Simulation summary

Compound  Functional  ΔE relative to P1 [meV per atom]
rutile-type silica  SevenNet-0+D3(BJ) (machine-learned potential)  29.42